{"compound": "bare Ru(0001)", "system": "C atom (in C5H4; bonded to H and 2 C, and to Ru of the surface; C-C 1.41 to 1.47 Å, C-surface Ru 2.46 Å; one of 2 alike) of the adsorbed product of the step C5H5* → C5H4* + H* (earlier: Cp is adsorbed alone), coverage 0.99 per nm²", "method": "r2SCAN on r2SCAN+rVV10 geometries", "remark": "the product may have lower forms", "Bader charge of C (ground state) [e]": -0.17, "Bader charge of C (with the core hole, counting its charge) [e]": -1.21, "adsorbate's gain of Bader electrons with the core hole (which overstates the charge transfer)": 0.81}
{"compound": "amorphous SiO2 with 4.1 Si-CH3 groups/nm²", "system": "C atom (in C2H6In; bonded to 3 H and In; one of 2 alike) of reacted InMe3 (split into C2H6In (on O) and CH3 (on Si)), coverage 0.69 per nm²", "method": "r2SCAN on r2SCAN+rVV10 geometries", "remark": "one small patch, and a learned potential made the glass; other products may be lower", "Bader charge of C (ground state) [e]": -0.35, "Bader charge of C (with the core hole, counting its charge) [e]": -1.20, "adsorbate's gain of Bader electrons with the core hole (which overstates the charge transfer)": 0.11}